a-Al₂O₃ slab with 7.2 surface OH per nm², reaction nPrCOOH → C4H7O2* + H* (by O-H scission; nPrCOOH = butanoic acid), 10 Pa gas pressure, 1.11 nm² cell; transition-state theory on r2SCAN+rVV10 (remark: this method missed its lab check on sticking probabilities; one patch of a glass that a learned potential made; the slab has a lower form; with estimated vibrations); log10 of the prefactor of the reaction from the adsorbed state in s⁻¹ (250 °C) 13.1; log10 of the rate constant of the reaction from the adsorbed state in s⁻¹ (250 °C) 10.6
model SiOCH: methylated a-SiO₂, 2.8 Si-CH₃ nm⁻², 1.4 OH nm⁻², reaction Ru(dmbd)(CO)3 → Ru(dmbd)(CO)2* + CO (Ru(dmbd)(CO)3 = tricarbonyl(2,3-dimethylbutadiene)ruthenium) at a full inhibitor layer of bis(dimethylamino)dimethylsilane (bound by SiMe2(NMe2)2 + H* → SiC4H12N* + C2H7N; 0.7 per nm²), 10 Pa gas pressure, 1.45 nm² cell; transition-state theory on r2SCAN+rVV10 (remark: not checked against measurements; from a constrained structure, not a true saddle; one patch of a glass that a learned potential made; the constraint may raise the top; the slab may have a lower form; the true top may be higher; with estimated vibrations); log10 of the prefactor of the reaction from the adsorbed state in s⁻¹ (250 °C) 13.0; log10 of the rate constant of the reaction from the adsorbed state in s⁻¹ (250 °C) -14.5
clean Ru(0001) surface, reaction Ru(dmbd)(CO)3 → Ru(dmbd)(CO)2* + CO* (Ru(dmbd)(CO)3 = tricarbonyl(2,3-dimethylbutadiene)ruthenium) at a full inhibitor layer of pyridine (bound by pyridine → pyridine*; 2.5 per nm²), 10 Pa gas pressure, 1.57 nm² cell; transition-state theory on r2SCAN+rVV10 (remark: not checked against measurements; from a constrained structure, not a true saddle; other bonds change too; the inhibitors move aside, over an unknown barrier; the rate leaves out the wait in a deeper state, so may be far too fast; the top may be a constrained point on the way into the layer; with estimated vibrations); log10 of the prefactor of the reaction from the adsorbed state in s⁻¹ (250 °C) 12.1; log10 of the rate constant of the reaction from the adsorbed state in s⁻¹ (250 °C) -6.8
O-terminated TiN(111) with 1 ML O on the sites of the next N layer and H on 1/3 of the O atoms, reaction O-H* + HfCp2Me2 → O-Hf(C5H5)Me2* + CpH (HfCp2Me2 = bis(cyclopentadienyl)dimethylhafnium), 10 Pa gas pressure, 0.93 nm² cell; transition-state theory on r2SCAN+rVV10 (remark: this method missed its lab check on sticking probabilities; a lower path may exist; a structure isn't fully relaxed; crowded by its periodic images; the path was followed in a higher electronic state; the saddle may be that of another motion; with estimated vibrations); log10 of the prefactor of the reaction from the adsorbed state in s⁻¹ (250 °C) 12.9; log10 of the rate constant of the reaction from the adsorbed state in s⁻¹ (250 °C) -3.8